Simulation summary

At the r2SCAN+rVV10 level, one He atom in glassy WO₃ (single-cell bottleneck, center-to-nearest-atom distance 3.65 Å in the pristine glass, closest approach 3.64 Å between He and O) (remark: not checked against measurements; a learned potential made the glass; its cells are open ones, with large voids; counted from a lower form of the glass; the top is approximate, as no saddle converged) shows a barrier to diffusion (highest point of the easiest path through the glass, relative to the lowest site) of 0.00 eV.